1. RbTaP2O8 (C2/m), uniaxial strain ε = +0.5% along [001]: AM05 (remark: doubtful) average electron effective mass 1.07 m_e
2. ZrGa2F8 (zirconium gallium fluoride) (C2/m), lattice parameters set to TiGa2F8 values: hybrid DFT (HSE06) (remark: doubtful) average electron effective mass 7.71 m_e
3. chalcopyrite ZnSiP2 (I-42d), -1.6% equibiaxial strain in (110): hybrid DFT (HSE06) average electron effective mass 0.33 m_e; vs expt.: unstrained ZnSiP2 (I-42d): electron mass 0.11 m_e (300 K, Hall effect)
4. ScOBr (C2/m): revTPSS average electron effective mass 2.51 m_e
5. K2PdMg2Cl8 (C2/m): hybrid DFT (HSE06) (remark: doubtful) average electron effective mass 3.15 m_e
6. Al5InP2As4 (P3m1): hybrid DFT (HSE06) average electron effective mass 0.32 m_e
7. Mg2C3 (magnesium carbide) (Pnnm): hybrid DFT (HSE06) average electron effective mass 0.44 m_e
8. half-Heusler TiPtGe (F-43m), +2.4% biaxial strain in (110), no Poisson relaxation: hybrid DFT (HSE06) (remark: doubtful) average electron effective mass 1.66 m_e
9. dimorphite (As4S3), +0.5% equibiaxial strain in (001): r2SCAN+D3(BJ) average electron effective mass 1.00 m_e
10. Lu2CCl2 (R-3m), at 2 GPa: HSE06+D3 average electron effective mass 0.51 m_e
11. AlSiO3 (P-31m), +1% equibiaxial strain in (0001): GLLB-SC average electron effective mass 2.47 m_e
12. h-BN, +1.5% strain along [1-100], no Poisson relaxation: r2SCAN+rVV10 average electron effective mass 0.53 m_e
13. NaBiCl6 (sodium bismuth chloride) (R-3m): DFT (r2SCAN) average electron effective mass 0.53 m_e
14. Be3PbS4 (beryllium lead sulfide) (P-43m): DFT-PBEsol average electron effective mass 0.66 m_e
15. Ba2SrMoO6 (barium strontium molybdenum oxide) (Fm-3m): WC average electron effective mass 0.78 m_e
16. Li3PSe4 (Pmn21), -2.4% biaxial strain in (010), no Poisson relaxation: r2SCAN+D3(BJ) (remark: doubtful) average electron effective mass 0.86 m_e
17. SrPbNb4O12 (strontium lead niobium oxide) (P2/m), lattice parameters set to BaSrNb4O12 values: DFT-PBEsol average electron effective mass 0.86 m_e
18. brookite TiO2, -0.75% equibiaxial strain in (001): GFN1-xTB (tight binding) (remark: doubtful) average electron effective mass 2.78 m_e; vs expt.: unstrained TiO2 (anatase, I41/amd): electron mass 1 m_e (single crystal)
19. RbCuF6 (rubidium copper fluoride) (R-3m): DFT (r2SCAN) (remark: doubtful) average electron effective mass 2.95 m_e
20. mixed-valence perovskite CsAuBr3, -0.8% equibiaxial strain in (001): revTPSS average electron effective mass 0.16 m_e
21. TiNBr (R-3m), +1.5% biaxial strain in (0001), no Poisson relaxation: r2SCAN+D3(BJ) average electron effective mass 1.31 m_e
22. C2H12N12O4 (C2/c), at 1 GPa: TASK average electron effective mass 7.04 m_e
23. GaB7N8 (Imm2): r2SCAN+D3(BJ) average electron effective mass 0.62 m_e
24. C8H6N2S6 (P21/c), at 1 GPa: HSE06+D3(BJ) average electron effective mass 0.57 m_e